DFT results

Compound & Space group & System & Functional & Remark & Result \\
\hline
NiSiP$_{2}$ & P$\bar{4}$m2, No. 115 & neutral Si$_{P}$, periodic cell with 32 atoms & r2SCAN & - & DOS within ~0.4 eV of E$_{F}$ 0.387 states/eV per atom \\
(10$\bar{1}$1)-oriented MgIn$_{6}$Sn$_{2}$ surface & P$\bar{3}$m1, No. 164 & 8.2 Å thin film & HSE06 & doubtful & DOS within ~0.2 eV of E$_{F}$ 0.357 states/eV per atom \\
Pd$_{6}$AuSn$_{12}$ & R$\bar{3}$, No. 148 & neutral Au$_{Sn}$ (4-fold site), periodic cell with 38 atoms & optB86b-vdW & - & DOS within ~0.4 eV of E$_{F}$ 0.453 states/eV per atom \\
ScZn$_{2}$Ge & P4/mmm, No. 123 & neutral H$_{i}$, periodic cell with 32 atoms & r2SCAN+rVV10 & - & DOS within ~0.4 eV of E$_{F}$ 0.273 states/eV per atom \\